Mg<sub>3</sub>Y<sub>3</sub>Ir<sub>2</sub>Al in P31m, Pd<sub>Ir</sub>, 1 in every 6 substituted / hybrid DFT (HSE06) / density of states within about 0.4 eV of the Fermi level: 0.517 states/eV per atom
(100)-oriented NbW<sub>2</sub>Mo<sub>4</sub> surface in I4mm, 6.3 Å thick film / DFT (r2SCAN) (remark: doubtful: the cells may differ in a second way, such as a distortion that only some of them made, so their differences needn't come from the stated change) / surface energy: 3.66 J/m²
Ti<sub>3</sub>NbN in R-3m, W<sub>Nb</sub>, 1 in every 7 substituted / MS-B86bl (remark: doubtful: it includes the strain energy of another functional's geometry) / substitution energy: 0.22 eV
(11-20)-oriented KLi<sub>2</sub>AcBi<sub>2</sub> surface in P-3m1, 4.9 Å thick film / hybrid DFT (HSE06) / ionization potential: 3.61 eV
Na<sub>3</sub>LiMn<sub>2</sub>Br<sub>4</sub>Cl<sub>4</sub> in Pm / DFT (r2SCAN) (remark: doubtful) / mean electron mass: 2.06 electron masses
breyite (CaSiO<sub>3</sub>) in P-1, Bi<sub>Si</sub> (site 1 of 3), 1 in every 6 substituted / WC / theoretical widest gap near the Fermi level: 3.657 eV / theoretical gap between filled and empty levels: 0.329 eV
HfTa2Nb2 in R-3m, (11-20) surface, 11.7 Å film / DFT (r2SCAN) / density of states within about 0.2 eV of the Fermi level: 1.395 states/eV per atom
InSb in P3m1, Si substituting for Sb, 1 in 18 / r2SCAN+SOC (remark: doubtful: it includes the strain energy of another functional's geometry) / substitution energy: 1.12 eV
Ge<sub>7</sub>C in P-43m, neutral Vac<sub>Ge</sub> (next to 4 Ge), 32-site supercell, μ_C at the C-rich limit / DFT (LDA) / defect formation energy: 1.59 eV
tetragonal Pt<sub>3</sub>Al in P4/mbm, Nb<sub>Pt</sub> (site 3 of 3), 1 in every 24 substituted / OFR2 (remark: doubtful: it includes the strain energy of another functional's geometry) / substitution energy: -0.81 eV
MnFe2Ge in F-43m, (110) surface, 7.9 Å film / PET-OMat-S (machine-learned potential) / surface energy: 1.57 J/m²
wurtzite InAs in P6<sub>3</sub>mc, Nb<sub>In</sub>, 1 in every 18 substituted / MS0 (remark: doubtful: the moment doesn't fit the electron count, so bands are partly filled on this k-mesh) / theoretical gap between filled and empty levels: 0.000 eV
SnZnHg<sub>2</sub>S<sub>4</sub> in P-42m / r2SCAN+rVV10 (remark: doubtful: it includes the strain energy of another functional's geometry) / energy of formation: -0.36 eV per atom
YSc2Pd4Zn in R-3m, Lu substituting for Y, 1 in 4 / DFT (r2SCAN) / lattice constant a: 4.606 Å / lattice constant c: 23.25 Å / mean distance from the doped site to its 8 nearest neighbours: 2.908 Å / change in volume per atom: -1.072 %
Ir<sub>2</sub>Si in Pnma, Ga<sub>Si</sub>, 1 in every 8 substituted / hybrid DFT (HSE06) / density of states within about 0.4 eV of the Fermi level: 0.288 states/eV per atom
YIrBi in P31m / DFT (PBEsol) / density of states within about 0.4 eV of the Fermi level: 0.481 states/eV per atom
ordered K<sub>0.2</sub>Na<sub>0.8</sub>I in Immm / DFT (PBEsol) / mean electron mass: 0.27 electron masses
(11-20)-oriented Zr<sub>3</sub>Ta<sub>2</sub>AlC<sub>2</sub> surface in P3m1, 6.3 Å thick film / hybrid DFT (HSE06) / work function: 3.19 eV
(100)-oriented Pb<sub>5</sub>S<sub>3</sub>SeTe surface in Imm2, 4.3 Å thick film / HISS+SOC / electron affinity: 3.52 eV
Zr3Ta2C5, (100) film, about 14 Å thick ({211} on the underlying cubic axes), with Cr for the outermost Ta / HISS / net moment: 0.14 μB per atom
(110)-oriented CaMgAuIn surface in C2/m, 12.4 Å thick film / DFT (r2SCAN) / surface energy: 0.98 J/m²
Co<sub>3</sub>NiAl<sub>3</sub> in R3m / DFT (PBEsol) / theoretical band gap: 0.00 eV
Sc<sub>2</sub>RuZn<sub>2</sub> in I4/mmm, Cu<sub>Zn</sub>, 1 in every 10 substituted / DFT (r2SCAN) / substitution energy: -0.18 eV
ZrTi<sub>5</sub>C<sub>6</sub> in P4/mmm, neutral Vac<sub>Ti</sub> (site 2 of 3), 48 atoms/cell / DFT (PBEsol) / density of states within about 0.4 eV of the Fermi level: 0.215 states/eV per atom
RhAl<sub>3</sub> in P4<sub>2</sub>/mnm, Ga<sub>Al</sub> (2-fold site), 1 in every 24 substituted / r2SCAN+rVV10 / substitution energy: 0.14 eV
BaCd in Pmma / DFT (LDA) / density of states within about 0.4 eV of the Fermi level: 0.811 states/eV per atom
W<sub>3</sub>VS<sub>5</sub>Se<sub>3</sub> in Pm, neutral Va<sub>Se</sub> (site 1 of 3), supercell size: 24 atoms, reference: pure elements / rev-vdW-DF2 (remark: doubtful: it includes the strain energy of another functional's geometry) / defect formation energy: 2.95 eV
ScHfZr6 in Amm2, neutral Sc-on-Zr antisite (site 2 of 4), 32-atom cell, from the pure elements / MACE-MPA-0 (machine-learned potential) / defect formation energy: -0.07 eV
(11-20)-oriented RbNaHg<sub>2</sub>Br<sub>6</sub> surface in R-3, 14.2 Å thick film / PBEsol+D3 (remark: doubtful: it includes the strain energy of another functional's geometry) / surface energy: 0.28 J/m²
Ca<sub>4</sub>Cu<sub>6</sub>AlInSn<sub>8</sub> in I-42m / PET-OMat-S (machine-learned potential) / volume: 22.6 Å³ per atom
(001)-oriented In<sub>8</sub>GaBi<sub>2</sub> surface in Immm, 8.1 Å thick film / r2SCAN+SOC / density of states within about 0.2 eV of the Fermi level: 0.496 states/eV per atom
(100)-oriented MgTl<sub>2</sub>SiTe<sub>4</sub> surface in I-42m, 4.2 Å thick film / TM / ionization potential: 5.35 eV